Calculated properties

The H–vacancy complex (H_i–V_O) in hexagonal La2O3 (P-3m1) (charge -2, spin 3/2, on the O site with 4 La at a mean 2.39 Å, about C3v symmetry, nucleus: La with 7 O at 2.35 to 2.86 Å and 1 H at 2.44 Å, 6.07 Å from the atom with the most spin) was studied in DD-PBE0 on HSE06 geometries (remark: hardly checked against measurements for such a metal; the ground state is unsure; the orbital term is left out, and may be large; the isotropic part lacks core polarization), where its isotropic ¹³⁹La hyperfine coupling a equals 13.6 MHz and its axial ¹³⁹La hyperfine coupling b (A∥ = a + 2b) equals 2.02 MHz.